First-principles data

| Compound | Symmetry | Functional | r2SCAN BTE coherent share of κ_lat at 300 K [%] | κL anisotropy (max/min) at 300 K from the r²SCAN phonon BTE | Lattice contribution to the thermal conductivity along the least conducting axis at 300 K, calculated by solving the BTE with the r²SCAN functional [W/mK] | ⟨Γ/ω⟩ (phonon BTE, r2SCAN, 300 K) [%] | κl,avg at T = 300 K (r²SCAN) [W/mK] |
|---|---|---|---|---|---|---|---|
| stannite GaZn2CuSe4 | #121 | Boltzmann equation in r2SCAN | 1.86 | 1.09 | 9.13 | 1.37 | 9.4 |